First-principles data

r²SCAN+rVV10 gives a single Mn adatom on 1L-WSe2 a nearest Se neighbor distance in the transition-state geometry of the most favorable hop of 2.74 Å, a saddle-point height over the outermost atom of the clean surface, lowest-energy hopping path of 2.19 Å, a Bader charge at the saddle point for the most favorable hop of 0.47 e and an adatom spin moment magnitude (Hirshfeld) at the lowest-barrier hopping saddle point of 5.23 μ_B.